First-principles data

We ran r²SCAN on a Ga atom (neighbours O at 1.83, 1.84, 1.88 and 1.94 Å; nearest metal Ga at 2.80 Å; 2.63 Å from the defect) at interstitial H (charge 0; as H on metal; nearest metals Ga at 2.1 Å, Ga at 2.1 Å, Ga at 2.6 Å, Ga at 3.0 Å and Ga at 3.1 Å) in amorphous oxide of In and Ga in the atomic ratio 1:5 (remark: a learned potential made the glass; this method's Ga and In couplings were 30 to 70% too small in two measured radicals; the isotropic part lacks core polarization; this form is never the stable one in HSE06) and found that its A_iso(⁶⁹Ga) is -27.6 MHz, its smallest-magnitude ⁶⁹Ga A-tensor principal value is -27.2 MHz, its intermediate-magnitude principal component of the gallium-69 hyperfine interaction is -27.4 MHz and its largest-magnitude principal value of the ⁶⁹Ga hyperfine tensor is -28.3 MHz.
We ran HSE06 on r2SCAN geometries on a Ga atom (neighbours O at 1.83, 1.84, 1.85 and 1.89 Å; nearest metal Zn at 2.98 Å; 4.67 Å from the defect) at an O vacancy (charge +1; the missing O was bonded to 1 Ga and 2 Zn; nearest metals Ga at 1.7 Å, Zn at 2.0 Å, Zn at 2.1 Å, Zn at 2.9 Å and Zn at 3.8 Å) in amorphous oxide of Ga and Zn in the atomic ratio 1:1 (remark: not checked against measurements; a learned potential made the glass; this method's Ga and In couplings were 30 to 70% too small in two measured radicals; the isotropic part lacks core polarization; this form is never the stable one in HSE06) and found that its A_iso(⁶⁹Ga) is 35.6 MHz, its smallest-magnitude ⁶⁹Ga A-tensor principal value is 33.2 MHz, its intermediate-magnitude principal component of the gallium-69 hyperfine interaction is 33.6 MHz and its largest-magnitude principal value of the ⁶⁹Ga hyperfine tensor is 40.0 MHz.
When a Ga atom (neighbours O at 1.78, 1.88 and 1.93 Å; nearest metal Ga at 2.97 Å; 1.7 Å from the defect) with the most spin in its sphere at an O vacancy (charge +1; the missing O was bonded to 4 Ga; nearest metals Ga at 1.7 Å, Ga at 2.1 Å, Ga at 2.2 Å, Ga at 2.3 Å and Ga at 3.3 Å) in Ga2O3 with an amorphous structure is calculated with r²SCAN (remark: not checked against measurements; a learned potential made the glass; this method's Ga and In couplings were 30 to 70% too small in two measured radicals; the isotropic part lacks core polarization; this form is never the stable one in HSE06), the A_iso(⁶⁹Ga) is 2652 MHz, the smallest-magnitude ⁶⁹Ga A-tensor principal value is 2573 MHz, the intermediate-magnitude principal component of the gallium-69 hyperfine interaction is 2575 MHz and the largest-magnitude principal value of the ⁶⁹Ga hyperfine tensor is 2807 MHz.
When a Ga atom (neighbours O at 1.86, 1.88, 1.88 and 1.94 Å; nearest metal Ga at 3.04 Å; 3.99 Å from the defect) at an O vacancy holding one H (charge 0; as H on metal; the missing O was bonded to 1 Ga and 3 Zn; nearest metals Zn at 1.4 Å, Ga at 1.8 Å, Ga at 3.2 Å, Zn at 3.4 Å and Ga at 3.6 Å) in a-InGaZnO (In:Ga:Zn = 1:3:2) is calculated with HSE06 on r2SCAN geometries (remark: not checked against measurements; a learned potential made the glass; this method's Ga and In couplings were 30 to 70% too small in two measured radicals; the isotropic part lacks core polarization; this form is never the stable one in HSE06), the A_iso(⁶⁹Ga) is 45.3 MHz, the smallest-magnitude ⁶⁹Ga A-tensor principal value is 43.4 MHz, the intermediate-magnitude principal component of the gallium-69 hyperfine interaction is 43.9 MHz and the largest-magnitude principal value of the ⁶⁹Ga hyperfine tensor is 48.5 MHz.